First-principles data

Formula & Symmetry & System & Functional & Remark & Result \\
\hline
interstitial H in amorphous InGaZnO4 & - & - & DD-PBE0 & a learned potential made the glass; not checked against measurements & σ$_{sites}$ of the minimum single-hop proton hopping barrier to another O, q = +1 0.25 eV \\
a-SiO$_{2}$ with a surface OH coverage of 4.1 per nm² & - & reaction O-H* + RuO4 → O-RuO3(OH)* at a full inhibitor layer of butylphosphonic acid (bound by BuPO3H2 + OH* → PC4H10O3* + H2O; 3.4 per nm²), less one molecule per cell,, 1.45 nm² cell, gas at 10 Pa & transition-state theory on HSE06-D3(BJ)//r²SCAN+rVV10 & not checked against measurements; an unconfirmed saddle; one patch of a glass that a learned potential made; the slab has a lower form; with estimated vibrations & base-10 logarithm of the unimolecular rate constant from the adsorbed state in s⁻¹ at 250 °C -2.9 \\
gas-phase dissociative ionization e⁻ + GeH2Ph → GeHPh⁺ + H + 2 e⁻ & - & - & PBE0-D3(BJ)//ωB97X-D3(BJ) & not checked against measurements & thermochemical reaction threshold ΔE(0 K) 10.18 eV \\
β-Ga$_{2}$O$_{3}$ & C2/m, #12 & N–H defect pair (N$_\text{O}$–H$_\text{i}$), charge +1, spin 1/2, on the O site with 3 Ga at a mean 1.87 Å, about C1 symmetry, nucleus: O with 3 Ga at 1.84 to 1.94 Å, 2.95 Å from the atom with the most spin & r²SCAN on HSE06 geometries & this charge is never the stable one & eQV_zz/h at the ¹⁷O nucleus 6.05 MHz; net unpaired spin inside the atomic Voronoi polyhedron 0.028 electrons \\
vapor-phase conversion of ScBr$_{3}$ and SiH$_{3}$ into ScBr$_{2}$ and SiH$_{3}$Br by an abstraction mechanism & - & - & ωB97X-D3(BJ) & - & reaction entropy change ΔS at 298 K and a pressure of 1 bar -3.8 J/(mol K); ZPE contribution to the enthalpy of reaction 8.8 kJ/mol \\
beta-Si$_{3}$N$_{4}$ & - & Si self-interstitial (Si$_\text{i}$), charge +2, atom: Si with 4 N at 2.06 to 2.52 Å and 1 Si at 2.62 Å, part of the defect & HSE06 ΔSCF on r²SCAN geometries & such values missed their lab check; the frozen core may make Si's shifts 10 to 20% too large & Si 2p core-electron binding energy shift (ΔCEBE) relative to the pristine lattice 1.70 eV \\
amorphous In-Zn-O with In:Zn = 1:1 & - & Zn atom (bonded to 4 O at 1.93 to 2.07 Å), defect-free, quenched sample 3 & DFT (r2SCAN) & such values missed their lab check; a learned potential made the glass & electric quadrupole interaction constant C_Q(⁶⁷Zn) 15.4 MHz; EFG asymmetry parameter η 0.86 \\
amorphous In-Ga-Zn-O (In:Ga:Zn = 3:1:2) & - & Zn atom (neighbours O at 1.87, 1.92, 2.02 and 2.05 Å; nearest metal In at 2.92 Å), defect-free, quenched sample 6 & r²SCAN ΔSCF & not checked against measurements; a learned potential made the glass & ΔBE(Zn 2p) relative to the Zn mean in the defect-free film 0.29 eV \\